Computed values

beta-gallium(III) oxide (C2/m, monoclinic), Bi-for-Ga substitution, neutral defect on the octahedrally coordinated Ga site by DFT (r2SCAN) -> nearest-neighbor Bi–O distance 2.23 Å, spring constant for stretching between bismuth and the closest oxygen atom 7.1 eV/Å², d(Bi–O) for the 2nd–3rd nearest O atoms 2.25 Å, Bi–O stretching force constant for the 2nd to 3rd nearest O atoms 6.7 eV/Å², 4th shortest Bi–O interatomic distance 2.32 Å, k_stretch(Bi–O) for the 4th nearest O 3.8 eV/Å²